Simulation summary

With DFT (r2SCAN), we obtain for erbium tantalum oxide (ErTa7O19) in P-6c2, #188 a volume per atom of 12.3 Å^3/atom. Calculations on vanadium tungsten oxide (VW8O25) in P2, #3 with DFT (r2SCAN) yield a volume per atom of 13.8 Å^3/atom. Calculations on GdIn17As6Se36 in P1 with r2SCAN+rVV10 yield a volume per atom of 27.4 Å^3/atom. Calculations on MnGa15As15Te in R3m, #160 with DFT (r2SCAN) yield a volume per atom of 23.2 Å^3/atom. With DFT-LDA, we obtain for Nb3WCrSiB2 in Fmm2, #42 a volume per atom of 12.5 Å^3/atom. With DFT (r2SCAN), we obtain for KCuPtS3 in P63/mcm a volume per atom of 21.1 Å^3/atom. With DFT (r2SCAN), we obtain for SbSiAs4Te3 in P-3, #147 a volume per atom of 32.7 Å^3/atom. Calculations on cesium scandium selenide (CsScSe2) in P6_3/mmc, #194 with r2SCAN+rVV10 yield a volume per atom of 28.7 Å^3/atom. With DFT (r2SCAN), we obtain for tantalum vanadium phosphide (Ta3VP4) in Pmm2, #25 a volume per atom of 15.2 Å^3/atom. Calculations on Nd6Dy9H4O15F11 in Cm, #8 with DFT (r2SCAN) yield a volume per atom of 13.6 Å^3/atom. With DFT (r2SCAN), we obtain for scandium thallium boride (Sc2TlB3) in P-6m2, #187 a volume per atom of 13.6 Å^3/atom. Calculations on barium iron silicide (BaFe3Si3) in P6_3/m, #176 with DFT (r2SCAN) yield a volume per atom of 20.5 Å^3/atom. Calculations on the Zr-Co-Ga-Al compound ZrCo2GaAl4 in I4/mmm, #139 with DFT (r2SCAN) yield a volume per atom of 14.3 Å^3/atom. With DFT (r2SCAN), we obtain for nickel tin germanide (Ni3SnGe) in R-3m, #166 a volume per atom of 14.1 Å^3/atom. Calculations on Sn12Ge11TeO48 in P2/m, #10 with B3LYP yield a volume per atom of 11.1 Å^3/atom. With r2SCAN+rVV10, we obtain for Sc2Ni2SnTe in I-42d a volume per atom of 18.6 Å^3/atom. Calculations on NaAs in P21/c with r2SCAN+rVV10 yield a volume per atom of 23.0 Å^3/atom. Calculations on tantalum selenide (TaSe5) in Cmcm, #63 with r2SCAN+D4 yield a volume per atom of 25.1 Å^3/atom. With DFT (r2SCAN), we obtain for Ba4Sr3LaIr4Ta4O24 in P-43m a volume per atom of 13.2 Å^3/atom. Calculations on Ag15Ge2P15N32 in P1, #1 with r2SCANh yield a volume per atom of 11.1 Å^3/atom. With DFT (r2SCAN), we obtain for ordered Mg0.5Cd0.5HfN2 in P2/c, #13 a volume per atom of 11.9 Å^3/atom. With r2SCANh, we obtain for BiCu15CdZn8Ge7S32 in P-4, #81 a volume per atom of 19.1 Å^3/atom. Calculations on W4Si8N16F in P6_3/mmc, #194 with DFT (r2SCAN) yield a volume per atom of 10.6 Å^3/atom. Calculations on Ra3In4Se5 in P-3m1 with r2SCAN+rVV10 yield a volume per atom of 33.5 Å^3/atom.